Calculations on trigonal WTaS3Se (P3m1) with LDA (VWN) yield a DOS near EF (about ±0.2 eV) of 0.430 states/eV per atom.